| Compound | System | Theory | Remark | Mixing energy relative to isostructural Sn4S5Se3 and Ge4S5Se3 sheets [meV/atom] |
|---|---|---|---|---|
| SnGe3S5Se3 | two-dimensional crystal | PBEsol | - | 14.87 |
| Sn2Ge2S5Se3 | two-dimensional crystal | rSCAN | doubtful: it includes the strain energy of another functional's geometry | 19.59 |